MgPb₂S₂Se (Imm2, orthorhombic) by DFT (PBE) → mh* (harmonic average over directions) 0.344 m_e
GeSc₂TiO₆ (R3, rhombohedral), -1% biaxial strain parallel to (0001) by DFT (PBEsol) (remark: doubtful) → mh* (harmonic average over directions) 4.158 m_e
In₃GaSe₂S₂ (P3m1, trigonal) by PBEsol+D3(BJ)+SOC → mh* (harmonic average over directions) 0.176 m_e
barium zirconium titanium oxide (Ba₂ZrTiO₆) (Fm-3m, cubic), +0.5% biaxial strain parallel to (001) by DFT-LDA → mh* (harmonic average over directions) 1.128 m_e, ΔE vs. the undeformed cell 0.794 meV atom⁻¹, average of the two in-plane principal stresses (tension taken as positive) 1.881 GPa
Cd₃ZnTe₂Se₂ (Amm2, orthorhombic), -3.6% [001] uniaxial strain, lateral dimensions fixed by vdW-DF-cx → mh* (harmonic average over directions) 0.192 m_e, ΔE vs. the undeformed cell 7.262 meV atom⁻¹, uniaxial tensile stress (negative in compression) -2.249 GPa
In₂GaAlS₅O (Cm, monoclinic), uniaxial [010] strain of -2.4% by optB88-vdW (remark: doubtful) → mh* (harmonic average over directions) 1.175 m_e
YAgSTe (Pmm2, orthorhombic), -1% biaxial strain parallel to (001) by r2SCAN meta-GGA → mh* (harmonic average over directions) 0.639 m_e, ΔE vs. the undeformed cell 1.592 meV atom⁻¹, average of the two in-plane principal stresses (tension taken as positive) -0.954 GPa
hafnium tin oxide (HfSn₃O₈) (I-42m, tetragonal) by optB88-vdW (remark: doubtful) → mh* (harmonic average over directions) 1.737 m_e
Sc₃AlB₂N₆ (Cm, monoclinic) by rev-vdW-DF2 (remark: doubtful) → mh* (harmonic average over directions) 2.399 m_e
MgZnO2 (Cm), +1% biaxial strain in the (010) plane by DFT-LDA → mh* (harmonic average over directions) 0.856 m_e, ΔE vs. the undeformed cell 1.385 meV atom⁻¹, average of the two in-plane principal stresses (tension taken as positive) 1.899 GPa
La₂Cl₃I₃ (Amm2, orthorhombic) by optB88-vdW (remark: doubtful) → mh* (harmonic average over directions) 0.881 m_e
lead beryllium oxide (PbBe₃O₄) (P-62c, hexagonal) by r2SCAN meta-GGA (remark: doubtful) → mh* (harmonic average over directions) 2.124 m_e
silver chromium disulfide (AgCrS₂) (R3m, rhombohedral), +1.5% [1-100] uniaxial strain, lateral dimensions fixed by DFT (PBEsol) (remark: doubtful) → mh* (harmonic average over directions) 0.774 m_e
orthorhombic tridymite (silicon(IV) oxide) (C222₁, orthorhombic), uniaxial [010] strain of +2% by r2SCAN meta-GGA (remark: doubtful) → mh* (harmonic average over directions) 2.708 m_e
ScInGa2O6 (R3), -1.5% biaxial strain in the (0001) plane by r2SCAN meta-GGA (remark: doubtful) → mh* (harmonic average over directions) 1.899 m_e
Na₃BN₂ (P2₁/c, monoclinic), -0.8% biaxial strain parallel to (100) by r2SCAN meta-GGA → mh* (harmonic average over directions) 3.108 m_e
CdZn₃S₂Te₂ (P-4m2, tetragonal), (001) biaxial strain, ε∥ = +1.6%, ε⊥ = 0 by DFT (PBE) (remark: doubtful) → mh* (harmonic average over directions) 0.209 m_e
RbAgO (I4/mmm) by r2SCAN meta-GGA (remark: doubtful) → mh* (harmonic average over directions) 4.132 m_e
potassium rubidium cadmium fluoride (KRbCd₂F₆) (Fm-3m, cubic) by rSCAN (remark: doubtful) → mh* (harmonic average over directions) 1.006 m_e
Ga₄PAs₃ (Amm2, orthorhombic), -1.5% biaxial strain parallel to (001) by r2SCAN+rVV10 → mh* (harmonic average over directions) 0.159 m_e, ΔE vs. the undeformed cell 4.193 meV atom⁻¹, average of the two in-plane principal stresses (tension taken as positive) -2.090 GPa
Ag5Cl3Br2 (Immm) by PBE+rVV10L+U (remark: doubtful) → mh* (harmonic average over directions) 0.603 m_e
zinc(II) sulfate (ZnSO₄) (F-43m, cubic) by GLLB-SC (remark: doubtful) → mh* (harmonic average over directions) 6.119 m_e
tetragonal BaO2 (I4/mmm), +2% uniaxial strain along [100] by optB88-vdW → mh* (harmonic average over directions) 2.974 m_e, ΔE vs. the undeformed cell 2.128 meV atom⁻¹, uniaxial tensile stress (negative in compression) 2.002 GPa
MgCd₅Se₃Te₃ (P3m1, trigonal), uniaxial [0001] strain of -1% by DFT (PBEsol) → mh* (harmonic average over directions) 0.189 m_e, ΔE vs. the undeformed cell 0.584 meV atom⁻¹, uniaxial tensile stress (negative in compression) -0.519 GPa